Calculated properties

CdNi2O4 (I41/amd, #141)
functional: r2SCAN+U+rVV10
energy of formation: -1.05 eV per atom

tetraberyllium boride (Be4B) (P4/nmm, #129)
functional: DFT (PBE)
energy of formation: -0.02 eV per atom
observed: formation enthalpy -18.8 kcal/mol, or -0.163 eV/atom (298 K)

Fr3AuPb4 (P-4m2, #115)
functional: r2SCAN+rVV10
energy of formation: -0.30 eV per atom

LiCr2Be3 (P63/mmc, #194)
functional: r2SCAN meta-GGA
energy of formation: 0.05 eV per atom

PbSnS3 (P21/m, #11)
functional: r2SCAN meta-GGA
energy of formation: -0.47 eV per atom

BaCaTi2O5 (P4/mmm, #123)
functional: r2SCAN+U
energy of formation: -3.17 eV per atom

Tl2TeBr6 (Fm-3m, #225)
functional: DFT (PBE)
energy of formation: -0.61 eV per atom

copper chromium disulfide (CuCrS2) (R-3m, #166)
functional: r2SCAN meta-GGA
energy of formation: -0.73 eV per atom

spinel manganese ferrite (Fd-3m, #227)
functional: HSE06 hybrid DFT
energy of formation: -1.85 eV per atom
observed: formation enthalpy -293.5 kcal/mol (spinel, 298 K, galvanic cell EMF)

Sr3SnSe4 (R3m)
functional: r2SCAN+rVV10
energy of formation: -1.91 eV per atom

ThPtIn2 (Cmcm, #63)
functional: r2SCAN meta-GGA
energy of formation: -0.77 eV per atom

Fe2V2O5F3 (Pm, #6)
functional: r2SCAN+U
energy of formation: -2.38 eV per atom

Th2Be (I4/mcm, #140)
functional: r2SCAN meta-GGA
energy of formation: 0.09 eV per atom

LiEuSb (Pnma)
functional: DFT (PBE)
energy of formation: -0.97 eV per atom

Cs2CoAuF6 (I4/mmm)
functional: r2SCAN+U
energy of formation: -2.23 eV per atom

RbInTiF6 (F-43m, #216)
functional: r2SCAN+U
energy of formation: -3.16 eV per atom

D022 VNi3 (I4/mmm, #139)
functional: r2SCAN meta-GGA
energy of formation: -0.22 eV per atom

YbWO4 (I41/amd, #141)
functional: DFT (PBE)
energy of formation: -2.59 eV per atom

ordered Sr0.5Ca0.5FeO3 (Cm, #8)
functional: r2SCAN meta-GGA
energy of formation: -2.26 eV per atom

Mn2ScOsO6 (R3, #146)
functional: r2SCAN+U
energy of formation: -2.25 eV per atom

Ba2Sc2S5 (Ima2, #46)
functional: r2SCAN+rVV10
energy of formation: -2.30 eV per atom

CsFeF4 (P4/mmm)
functional: HSE06 hybrid DFT
energy of formation: -2.82 eV per atom

BaSrAgRuO5 (Pmmm, #47)
functional: r2SCAN meta-GGA
energy of formation: -1.87 eV per atom

KAu (I4/mmm)
functional: rev-vdW-DF2
energy of formation: -0.10 eV per atom

NaCa2YPb2 (P-4m2, #115)
functional: r2SCAN meta-GGA
energy of formation: -0.53 eV per atom

Lu3BiO3 (Imm2, #44)
functional: r2SCAN meta-GGA
energy of formation: -2.85 eV per atom

ReMn2 (Cmcm, #63)
functional: DFT (PBE)
energy of formation: 0.08 eV per atom

TlCu2S2 (I4/mmm), no spin
functional: r2SCAN meta-GGA
energy of formation: -0.35 eV per atom

ZrNS (P-3m1, #164)
functional: r2SCAN meta-GGA
energy of formation: -1.49 eV per atom

Pd2SiS4 (P4/nmm)
functional: r2SCAN+rVV10
energy of formation: -0.48 eV per atom

Ba2PCl (R-3m)
functional: HSEsol
energy of formation: -1.86 eV per atom

Cs2SrBi3 (P63/mmc, #194)
functional: DFT (PBE)
energy of formation: -0.49 eV per atom